Simulation summary

hexagonal MgSn5N4 (P-6m2) was studied in r2SCAN+rVV10, where its formation energy equals -0.2 eV per atom.
orthorhombic Sr3Y2Si3 (Pnma) was studied in r2SCAN, where its formation energy equals -0.5 eV per atom.
monoclinic BaTi3Ga5 (P21/m) was studied in r2SCAN, where its formation energy equals -0.5 eV per atom.
monoclinic SrCa2LaMnFeNb2O12 (Cc) was studied in r2SCANh, where its formation energy equals -3.0 eV per atom.
Zn2Nb2Se5 (P3m1) was studied in r2SCAN+rVV10, where its formation energy equals -0.7 eV per atom.
Within r2SCAN, ZnTa2N4 (Pnma) is found to have a formation energy of -0.9 eV per atom.
triclinic GeMoSe5 (P-1) was studied in r2SCAN+rVV10, where its formation energy equals -0.4 eV per atom.
Within r2SCAN+rVV10, CaMg4Te5 (P63/mmc) is found to have a formation energy of -1.2 eV per atom.
Ti3Te7 (C2/m) was studied in r2SCAN+rVV10, where its formation energy equals -0.7 eV per atom.
orthorhombic Re2Tc5Os2Ge (Amm2) was studied in r2SCAN, where its formation energy equals -0.1 eV per atom.
orthorhombic Zr(CO3)2 (zirconium dicarbonate) (Amm2) was studied in r2SCAN+rVV10, where its formation energy equals -2.1 eV per atom.
triclinic GaSiO2 (P1) was studied in r2SCAN, where its formation energy equals -2.2 eV per atom.